First-principles data

MnFe₂P₆ (space group Pnnm) was studied in DFT (PBE), where its ΔHf equals -0.5 eV/atom.
Si4B2O11 (space group C2) was studied in r2SCAN+rVV10, where its ΔHf equals -2.8 eV/atom.
Within DFT (PBE), Ta4WGe3B (space group Cmcm) is found to have a ΔHf of -0.3 eV/atom.
Within r2SCAN+U, NiCr2TiO6 (space group R3) is found to have a ΔHf of -2.4 eV/atom.